ordered TiW<sub>0.5</sub>Mo<sub>0.5</sub>Se<sub>2</sub>Te<sub>1.5</sub>S<sub>0.5</sub> in Pm
functional: LDA
remark: doubtful: it includes the strain energy of another functional's geometry
mixing energy relative to W<sub>3</sub>MoSe<sub>4</sub>Te<sub>3</sub>S and Ti<sub>3</sub>MoSe<sub>4</sub>Te<sub>3</sub>S in the Pm structure: 25.20 meV/atom